First-principles data

LiSr3FeO6 [R-3c] by r2SCAN+U => Vzz(Li) -0.129 ×10²¹ V/m², asymmetry parameter η of the Li EFG tensor 0.00, unsigned quadrupole coupling constant (QCC) of Li 0.124 MHz, highest nuclear quadrupole resonance frequency of lithium 0.062 MHz, Vzz(Sr) -7.16 ×10²¹ V/m², asymmetry parameter η of the Sr EFG tensor 0.71
Sr2MnPt3Sn4 [P-4m2] by DFT (r2SCAN) => Vzz(Sr) 2.09 ×10²¹ V/m², asymmetry parameter η of the Sr EFG tensor 0.15, unsigned quadrupole coupling constant (QCC) of Sr 15.4 MHz, highest nuclear quadrupole resonance frequency of strontium 2.56 MHz, Vzz(Mn) 0.29 ×10²¹ V/m², asymmetry parameter η of the Mn EFG tensor 0.00
Pt2RhV [P4/mmm] by DFT (r2SCAN) => Vzz(V) -1.67 ×10²¹ V/m², asymmetry parameter η of the V EFG tensor 0.00, unsigned quadrupole coupling constant (QCC) of V 2.11 MHz, highest nuclear quadrupole resonance frequency of vanadium 0.451 MHz, Vzz(Rh) -2.71 ×10²¹ V/m², asymmetry parameter η of the Rh EFG tensor 0.00
CuPd4Ti [C2/m] by DFT (r2SCAN) => Vzz(Ti) -1.52 ×10²¹ V/m², asymmetry parameter η of the Ti EFG tensor 0.47, unsigned quadrupole coupling constant (QCC) of Ti 9.08 MHz, highest nuclear quadrupole resonance frequency of titanium 1.90 MHz, Vzz(Cu) 3.98 ×10²¹ V/m², asymmetry parameter η of the Cu EFG tensor 0.39
C4H10Hg2O6P2 [P21/c] by r2SCAN+rVV10 => Vzz(P) 3.53 ×10²¹ V/m², asymmetry parameter η of the P EFG tensor 0.56
Eu2InPt2 [C2/c] by DFT (r2SCAN) => Vzz(Eu) 9.97 ×10²¹ V/m², asymmetry parameter η of the Eu EFG tensor 0.99, unsigned quadrupole coupling constant (QCC) of Eu 218 MHz, highest nuclear quadrupole resonance frequency of europium 57.7 MHz, Vzz(In) -6.19 ×10²¹ V/m², asymmetry parameter η of the In EFG tensor 0.15
Mg4MnSe5 [Cm] by r2SCAN+rVV10 => Vzz(Mn) 0.21 ×10²¹ V/m², asymmetry parameter η of the Mn EFG tensor 0.24, unsigned quadrupole coupling constant (QCC) of Mn 1.66 MHz, highest nuclear quadrupole resonance frequency of manganese 0.494 MHz
Ni(VO)2(PO4)2 [P21/c] by r2SCAN+U => Vzz(Ni) -1.78 ×10²¹ V/m², asymmetry parameter η of the Ni EFG tensor 0.27, unsigned quadrupole coupling constant (QCC) of Ni 6.97 MHz, highest nuclear quadrupole resonance frequency of nickel 3.53 MHz, Vzz(V) 7.57 ×10²¹ V/m², asymmetry parameter η of the V EFG tensor 0.16